TiTa3O6 (space group R-3, no. 148), Cl dopant on an O site (ClO) (4-fold site), 1/24 substitution by HSE06 (remark: doubtful: it includes the strain energy of another functional's geometry) -> substitution energy 4.13 eV
Ag2GaAlSe4 (space group I-4, no. 82), neutral Ag-on-Ga antisite (AgGa), 32 atoms per supercell, pure elements as reference by LDA (remark: doubtful: it includes the strain energy of another functional's geometry) -> E_f 2.64 eV
Ag2Cu3Al, thin (001)-oriented layer, thickness: approx. 13 Å, indexing: ordered cell, substitution: Co for outermost Ag by HSE06 -> net magnetization 0.32 Bohr magnetons per atom
Pt2ZnGa2(100) surface (space group P4/mbm, no. 127), t_film = 6.9 Å by r²SCAN+SOC -> E_vac − E_F 4.74 eV
FePt2Au (space group P4/mmm) by PBEsol -> density of states within about 0.2 eV of the Fermi energy 0.673 states/eV per atom, mean Fermi speed 5.263 10⁵ m/s, spin polarization P close to the Fermi level -35.40 %, arithmetic mean of the Voigt and Reuss shear moduli 65.34 GPa, E_Hill 178.7 GPa, elastic stiffness c11 349.3 GPa
AlPTe2Se2 (space group P1, no. 1) by HSE06 -> arithmetic mean of the Voigt and Reuss shear moduli 11.33 GPa, E_Hill 27.73 GPa, Poisson's ratio (Hill) 0.224, longitudinal wave velocity of the polycrystalline aggregate 2.746 km/s, transverse elastic wave velocity in the polycrystal 1.637 km/s, Debye temperature from elastic wave velocities 172.0 K
La2O3 (space group R-3c, no. 167) by HISS+SOC -> computed direct gap E_g,dir 6.153 eV [experiment: La2O3 (C-form, Ia-3): optical gap = 5.6 eV (film, onset of strong absorption, UV absorption edge)]
SrMg2F6(11-20) surface (space group P-31m, no. 162), t_film = 10.5 Å by HSE12 -> computed bandgap 8.79 eV
Na2H4InO4Cl (space group P4/nmm, no. 129) by PBEsol+D3(BJ) (remark: doubtful: it includes the strain energy of another functional's geometry) -> formation energy from the elements -1.41 eV/atom
Cs2PdH2(001) surface (space group Pnnm, no. 58), t_film = 13.6 Å by r²SCAN+SOC -> E_vac − E_CBM 1.03 eV
Ca3YNi8 (space group Cm, no. 8) by LDA -> density of states within about 0.4 eV of the Fermi energy 0.836 states/eV per atom
Al3AsSb2(10-10) surface (space group P63mc, no. 186), t_film = 11.0 Å by PBEsol -> computed direct gap E_g,dir 0.666 eV